{"compound": "a-InGaZnO (In:Ga:Zn = 3:1:2)", "system": "O atom (bonded to 2 In, 1 Ga and 1 Zn; 3.15 Å from the defect) at interstitial H (charge -1; as a hydroxyl; nearest metals Zn at 2.2 Å, In at 2.5 Å, In at 2.7 Å, Ga at 3.3 Å and Ga at 3.3 Å)", "method": "r²SCAN", "remark": "such values missed their lab check; a learned potential made the glass; the structure isn't a minimum in HSE06; it may ionize in a larger cell; metals trap two of the electrons, and in HSE06 such forms are almost never as stable as charge +1; includes a lasting rearrangement of the glass", "quadrupole coupling C_Q of ¹⁷O [MHz]": -1.79, "field-gradient asymmetry η": 0.38}
{"compound": "gaseous Si(CF3)Cl", "system": "name: chloro(trifluoromethyl)silicon", "method": "ωB97X-D3(BJ)", "zero-point energy [eV]": 0.418, "highest harmonic wavenumber [cm-1]": 1220}
{"compound": "Hf0.5Zr0.5O2:Nd (Pca2₁, 18.8% cation-site substitution, 4.69% of O sites vacant for charge balance)", "system": "fully relaxed, one Hf13Zr13Nd6O61 special quasirandom structure (SQS), single-domain, x_1 along the long axis and x_3 along P, with P referenced to fluorite", "method": "r2SCAN+rVV10", "remark": "not checked against measurements; the polar phase is strongly distorted", "elastic constant C11 [GPa]": 317, "elastic constant C22 [GPa]": 370, "elastic constant C33 [GPa]": 368, "elastic constant C23 [GPa]": 125, "elastic constant C13 [GPa]": 104, "elastic constant C12 [GPa]": 120}
{"compound": "a-InGaZnO (In:Ga:Zn = 2:1:1)", "system": "O atom (neighbours Ga at 1.98 Å (which has 4 O), Zn at 2.02 Å (3 O), In at 2.17 Å (5 O), In at 2.25 Å (6 O); 2.52 Å from the defect) at an O vacancy (charge +1; the missing O was bonded to 2 In and 2 Zn; nearest metals Zn at 1.9 Å, Zn at 2.0 Å, In at 2.4 Å, In at 2.5 Å and Ga at 3.3 Å)", "method": "r²SCAN", "remark": "a learned potential made the glass; it may ionize in a larger cell; this form is never the stable one in HSE06", "net s spin on the atom (in its PAW sphere) [electrons]": 0.009, "net p spin on the atom (in its PAW sphere) [electrons]": 0.031}